Calculated properties

Co8BN [P-42m, #111]
functional: GGA-PBEsol
formation energy per atom: 0.37 eV per atom

GeSi3O8 [P312]
functional: GGA-PBEsol
formation energy per atom: -2.57 eV per atom